When amorphous InGaZnO4 (quenching rate = 270 K/ps) with one O atom replaced by N (former O site (originally 2 × Zn at 2.00/2.00 Å, 1 × In at 2.09 Å, 1 × Ga at 2.26 Å)) is calculated with DD-PBE0 (remark: a learned potential made the glass; not checked against measurements, and a related check on crystals missed; a single hole may be bound too weakly; one site in one model; includes a lasting rearrangement of the glass), the (1+/0) charge transition level below the CBM is 0.84 eV and the (1+/0) charge transition level above the VBM is 2.42 eV.